compound & symmetry & system & functional & surface energy [J/m2] \\
\hline
thenardite-type Cd2SiO4(010) surface & - & - & r2SCAN & 0.92 \\
Nb6AuSb(221) surface & Pm-3, No. 200 & - & r2SCAN & 2.08 \\
TaW2(001) surface & Fmmm, No. 69 & - & r2SCAN & 3.21 \\
BaMn2O4 & Pbcm & (130) surface & r²SCAN+rVV10 & 0.83 \\
BaAg2SnTe4(001) surface & I222, No. 23 & - & r2SCAN & 0.24 \\
Sc3Se(201) surface & Pnma, No. 62 & - & r2SCAN & 1.17 \\
LiVMoO6(10-1) surface & Cm, No. 8 & - & r2SCAN & 0.48 \\
Ti6Co7Ga16(112) surface & I4/mmm, No. 139 & - & r2SCAN & 1.50 \\
C40 TaSi2(0001) surface & - & - & r2SCAN & 2.51 \\
Sr2CdWO6 & P21/c & (011) surface & r²SCAN+rVV10 & 1.32 \\
ZrTi3In2N2(10-11) surface & P3m1, No. 156 & - & r2SCAN & 1.64 \\
Ca4ReN4(011) surface & P-1, No. 2 & - & r2SCAN & 0.74 \\
Ta2Nb3Mo2(21-37) surface & R-3m, No. 166 & - & r2SCAN & 2.91 \\
Fe8Co(110) surface & I4/mmm, No. 139 & - & r2SCAN & 2.57 \\
ZrTi3As4(10-11) surface & P3m1, No. 156 & - & r2SCAN & 1.30 \\
MgSbS2Cl(101) surface & C2/m, No. 12 & - & r²SCAN+rVV10 & 0.35 \\
RuSi2(101) surface & Cmce, No. 64 & - & r²SCAN+rVV10 & 1.93 \\
orthorhombic LiInS2(120) surface & - & - & r2SCAN & 0.55 \\
Zr2Al(111) surface & I4/mcm, No. 140 & - & r2SCAN & 1.86 \\
Cu2Ge3O8(31-1) surface & C2/m, No. 12 & - & r²SCAN+U & 0.81 \\
Pd2Sb(110) surface & I4/mmm, No. 139 & - & r2SCAN & 0.71 \\
MnRh4 & I4/m & (101) surface & r2SCAN & 2.46 \\
Fe5Ni7(312) surface & C2/m, No. 12 & - & r2SCAN & 2.18 \\
ε-Ti2N(211) surface & - & - & PBEsol & 2.78 \\